Computed values

SiO2 on 4H-SiC(0001) and (000-1), Si atom (bonded to 1 N at 1.78 Å and 3 C at 1.91 to 1.94 Å; bonded to the added N; 1.3 Å into the 4H-SiC from the interface at the C face (000-1) of 4H-SiC) at a C dangling bond (backed by three Si) with N in place of the C (charge 0; 0.9 Å into the 4H-SiC from the interface at the C face (000-1) of 4H-SiC) in a stack by PBEsol ΔSCF on HSE06 geometries (remark: atoms' shifts narrowly missed their lab check; one small model of the interface; the frozen core made Si's shifts 12% too large in test molecules) -> defect-induced shift in the Si 2p binding energy of the same atom 0.42 eV, Si 2p ΔBE, initial-state part (with defect minus without, same atom) 0.38 eV, final-state relaxation contribution to the Si 2p BE shift vs. the same atom with no defect 0.04 eV